Formula & Space group & Case & Functional & Remark & Result \\
\hline
ZrO$_{2}$ & Pca2$_{1}$, No. 29 & Hf dopant on a Zr site & DD-RSH-CAM & a further charge may be stable & only stable charge state q 0.00 e \\
reaction CNH2* → NH2* + C* on Al/Cu-terminated η2-CuAl(001) (axes b < c < a) & - & - & r2SCAN+rVV10//rev-vdW-DF2 & not checked against measurements & reaction energy for separately adsorbed reactants and products -0.80 eV \\